Calculated properties

Compound  Space group  Case  Functional  Remark  Result  measured
Ag2TiMoO6  P4/mmm  -  CHGNet 0.3.0 (machine-learned potential)  -  lowest zone-center optical phonon frequency (negative if imaginary) -213.8 cm-1  -
ordered Ga$_{0.6}$Al$_{0.4}$P  R3m  on the lattice of Ga3Al2As5  PET-OMat-S (machine-learned potential)  -  lowest zone-center optical phonon frequency (negative if imaginary) 57.92 cm-1  -
MoS$_{2}$  -  2D sheet, +1% biaxial strain in its plane  PBE  -  lowest zone-center optical phonon frequency (negative if imaginary) 273.5 cm-1  -
ordered W$_{0.5}$Mo$_{0.5}$Se$_{2}$  -  2D sheet, +0.8% uniaxial strain along a shortest lattice vector  PET-OMat-S (machine-learned potential)  -  lowest zone-center optical phonon frequency (negative if imaginary) 99.30 cm-1  -
ordered Ba$_{0.5}$Sr$_{0.5}$Mo$_{0.5}$W$_{0.5}$O$_{4}$  I$\bar{4}$  -  PET-OMAD-S (machine-learned potential)  -  lowest zone-center optical phonon frequency (negative if imaginary) 68.54 cm-1  -
ordered Mo$_{5}$Ge$_{1.5}$Si$_{1.5}$  Fmm2  -  PET-OMat-S (machine-learned potential)  -  lowest zone-center optical phonon frequency (negative if imaginary) 104.2 cm-1  -
8H-ZnS  P63mc  -1.5% biaxial strain in the (0001) plane  PBEsol  -  lowest zone-center optical phonon frequency (negative if imaginary) 27.86 cm-1; relative permittivity ε$_{r}$ (electronic contribution, averaged over directions) 6.054; directionally averaged long-wavelength refractive index 2.461; signed birefringence (n$_{ε}$ − n$_{ω}$) 0.035  unstrained ZnS (wurtzite, P63mc): size of the birefringence 0.02; unstrained ZnS (zincblende, F-43m): electronic permittivity 5.14, refractive index 2.25 (at 10600 nm)
L10 PdFe  -  -  PET-OMat-S (machine-learned potential)  -  lowest zone-center optical phonon frequency (negative if imaginary) 193.8 cm-1  -
AlGa3N4  P3m1  -  PET-OMat-S (machine-learned potential)  -  lowest zone-center optical phonon frequency (negative if imaginary) 109.6 cm-1  -
ordered CuIn$_{0.5}$Ga$_{0.5}$O$_{2}$  P2/m  -3% uniaxial strain along [100]  LDA  -  lowest zone-center optical phonon frequency (negative if imaginary) 45.25 cm-1  -
CuSrOTe  Cmcm  -  MACE-MPA-0 (machine-learned potential)  doubtful: it relaxed to a cell whose proportions differ from the given one's by over 8%  lowest zone-center optical phonon frequency (negative if imaginary) -181.4 cm-1  -
ordered InSe$_{0.875}$S$_{0.125}$  Pm  -  PET-OMAD-S+D3(BJ) (machine-learned potential)  -  lowest zone-center optical phonon frequency (negative if imaginary) 23.11 cm-1  -
BaSe$_{3}$  P$\bar{4}$2$_{1}$m  -  WC  -  lowest zone-center optical phonon frequency (negative if imaginary) 58.21 cm-1  -
PtZrSi  F$\bar{4}$3m  -  PBEsol  -  lowest zone-center optical phonon frequency (negative if imaginary) 213.5 cm-1  -
CuAgNi  P3m1  -  EAM (force field)  -  lowest zone-center optical phonon frequency (negative if imaginary) 67.23 cm-1  -
ordered In$_{0.5}$Ga$_{0.5}$As$_{0.5}$Sb$_{0.5}$  R3m  -  PW91  -  lowest zone-center optical phonon frequency (negative if imaginary) 43.46 cm-1  -
PtK$_{2}$H$_{4}$  I4/mmm  -2.4% uniaxial strain along [100]  PBEsol  -  lowest zone-center optical phonon frequency (negative if imaginary) 93.57 cm-1; relative permittivity ε$_{r}$ (electronic contribution, averaged over directions) 2.980; directionally averaged long-wavelength refractive index 1.726  -
GaBAsSb  P3m1  -  LDA  -  lowest zone-center optical phonon frequency (negative if imaginary) 30.87 cm-1  -
AlBN$_{2}$  R3m  +2% biaxial strain in the (0001) plane  PBE  -  lowest zone-center optical phonon frequency (negative if imaginary) 303.6 cm-1  -
Pb$_{2}$Ga$_{3}$S$_{2}$  R$\bar{3}$m  -  LDA  -  lowest zone-center optical phonon frequency (negative if imaginary) -79.17 cm-1  -
ordered TlIn$_{0.5}$Ga$_{0.5}$Se$_{2}$  I$\bar{4}$2m  -  LDA  -  lowest zone-center optical phonon frequency (negative if imaginary) 15.93 cm-1  -
ZrNbN$_{2}$  P4/mmm  on the lattice of HfZrN2  PBEsol  -  lowest zone-center optical phonon frequency (negative if imaginary) 151.4 cm-1  -
2H-GaCuO$_{2}$  P6$_{3}$/mmc  +2% biaxial strain in the (0001) plane, other dimensions held  PBE  -  lowest zone-center optical phonon frequency (negative if imaginary) 48.36 cm-1  -
Sr$_{2}$GeSi$_{2}$O$_{8}$  P4bm  -  SevenNet-l3i5 (machine-learned potential)  -  lowest zone-center optical phonon frequency (negative if imaginary) -57.06 cm-1  -
zinc-blende GaP  F-43m  +4.5% shear strain between [110] and [001]  r2SCAN  -  lowest zone-center optical phonon frequency (negative if imaginary) 358.7 cm-1  -
Mo$_{2}$Nb  Fmmm  -  PBE  -  lowest zone-center optical phonon frequency (negative if imaginary) 145.1 cm-1  -
h-BN-type MgO  -  -2.4% biaxial strain in the (11-20) plane, other dimensions held  rigid-ion Morse (force field)  -  lowest zone-center optical phonon frequency (negative if imaginary) 257.8 cm-1  -
ordered Mg$_{0.5}$Zn$_{0.5}$Se  R$\bar{3}$m  +2% uniaxial strain along [0001], other dimensions held  PBEsol  -  lowest zone-center optical phonon frequency (negative if imaginary) 47.33 cm-1  -
CdF$_{2}$  -  2D sheet  RPBE  -  lowest zone-center optical phonon frequency (negative if imaginary) 243.0 cm-1  -
SnCd3Hf4O12  Im-3  -  MACE-MPA-0 (machine-learned potential)  -  lowest zone-center optical phonon frequency (negative if imaginary) -110.2 cm-1  -
TiZr2WSi4  Pmm2  -  MACE-MPA-0 (machine-learned potential)  -  lowest zone-center optical phonon frequency (negative if imaginary) 44.91 cm-1  -
GaIn$_{2}$PSb$_{2}$  P3m1  -  PBE  -  lowest zone-center optical phonon frequency (negative if imaginary) 40.23 cm-1  -